First-principles data

## Ti3Cu (space group P4/mmm)
DFT-r2SCAN results
density of states within about 0.4 eV of the Fermi level: 0.964 states/eV per atom

## TiGeO4 (space group I-4m2), (100) surface, 7.4 Å film
DFT-PBEsol results
surface energy: 0.8 J/m²

## rhombohedral CaHgI2(11-20) surface (space group R-3m), t_film = 15.4 Å
DFT-HSE06 results
electron affinity: 2.1 eV

## Cu3Ge (space group P63/mmc), neutral N interstitial, 24-atom cell
DFT-r2SCAN results
density of states within about 0.4 eV of the Fermi level: 0.280 states/eV per atom

## cubic Ti6In2Se (space group Fm-3m)
MACE-MPA-0+D3(BJ) (machine-learned potential) results
shear modulus (Hill average): 38.90 GPa
Young's modulus (Hill average): 105.4 GPa
elastic constant C11: 150.4 GPa
elastic constant C12: 105.9 GPa
elastic constant C44: 56.52 GPa
highest zone-centre vibration of the computed cell: 342.6 cm⁻¹

## tetragonal Co2NiAl3(110) surface (space group P4/mmm), t_film = 8.0 Å
DFT-PBEsol results
density of states within about 0.2 eV of the Fermi level: 0.643 states/eV per atom

## Y3Pd4Ga4 (space group C2/m), Cd substituting for Ga, 1 in 12
DFT-HSE06 results
remark: doubtful: it includes the strain energy of another functional's geometry
substitution energy: 0.9 eV

## monoclinic Li2Hf3ZrN6 (space group Cm)
PET-OMat-S (machine-learned potential) results
volume: 12 Å³ per atom

## kaliochalcite (KH3Cu2S2O10), Li_Cu, site fraction 1/4
DFT-PBEsol results
remark: doubtful
substitution energy: -2.8 eV

## tetragonal Ba2Mn3As2O2(100) surface (space group I4/mmm), t_film = 5.9 Å
DFT-HSE06 results
remark: not the ground state
calculated band gap: 0.0 eV

## orthorhombic LiCaSb (space group Pnma), neutral v_Li, supercell size: 24 atoms, reference: pure elements
PET-MAD-S 1.6 (machine-learned potential) results
formation energy: 1.5 eV

## NbNi2Sn (space group Fm-3m)
r²SCAN+rVV10 results
density of states within about 0.2 eV of the Fermi level: 0.506 states/eV per atom
mean Fermi velocity: 4.205 10⁵ m/s

## CdSn5Te6 (space group C2/m)
DFT-HSE06 results
calculated band gap: 0.0 eV

## tetragonal NbCo4Al5(110) surface (space group P4/mmm), t_film = 8.0 Å
DFT-HSE06 results
calculated band gap: 0.0 eV

## trigonal Sr3SSe2(11-20) surface (space group P-3m1), t_film = 6.5 Å
HISS results
calculated band gap: 2.3 eV

## orthorhombic Pt2PdB(100) surface (space group Cmcm), t_film = 8.4 Å
DFT-r2SCAN results
calculated band gap: 0.0 eV

## tetragonal AuZn2Ga(110) surface (space group P4/mmm), t_film = 4.9 Å
DFT-PBEsol results
surface energy: 0.6 J/m²

## monoclinic Bi2Se3O10 (space group C2/c), P_Bi, site fraction 1/4
BLYP results
calculated widest gap near the Fermi level: 3.335 eV
calculated gap between filled and empty levels: 3.335 eV

## TiTe4, (110) surface slab, ~14 Å thick
DFT-HSE06 results
work function: 4.4 eV

## NaTaOCl4 (space group C2/m), sheet, 1 layer
r²SCAN+rVV10 results
hole mass (harmonic mean over directions): 2.108 m_e

## tetragonal Ba2Au6SiGe (space group P4mm)
PET-MAD-S 1.6 (machine-learned potential) results
shear modulus (Hill average): 24.71 GPa
Young's modulus (Hill average): 66.17 GPa
highest zone-centre vibration of the computed cell: 330.6 cm⁻¹
energy of mixing from BaAu3Ge and BaAu3Si in the P4/nmm structure: -1.426 meV/atom
Poisson's ratio (Hill average): 0.339
longitudinal speed of sound in a polycrystal: 3.021 km/s

## tetragonal SbVO4 (space group I4_1/a)
DFT-PBEsol results
hole mass (harmonic mean over directions): 0.856 m_e
highest zone-centre vibration of the computed cell: 768.5 cm⁻¹

## Ti2Ru4PtAl3 (space group R3m)
PET-OMat-S (machine-learned potential) results
remark: without LO-TO splitting
highest zone-center phonon: 320 cm⁻¹

## orthorhombic RbAlS2 (space group Ama2), I_S (5-fold site), site fraction 1/16
DFT-PBEsol results
calculated gap between filled and empty levels: 0.416 eV